compound  symmetry  system  theory  r_min(K–Mg), charge state q = +1 [Å]
ordered Mg0.75Cd0.25Te  P-43m, no. 215  K_i center, alloy with ordered site occupancies  HSE06  3.08